Simulation summary

We ran r2SCAN with HSE06 band edges on V on Zn's site in CaZnOS (P63mc) (in the growth that favours it most) (remark: further charges may be stable) and found that its defect formation energy with EF halfway between the VBM and CBM is 1.49 eV. We ran r2SCAN+rVV10 with HSE06 band edges on substitutional Li on the Hg site in HgMg3Se4 (P-43m, #215) (defect formation energy minimized over growth conditions) (remark: further charges may be stable) and found that its defect formation energy with EF halfway between the VBM and CBM is 0.47 eV.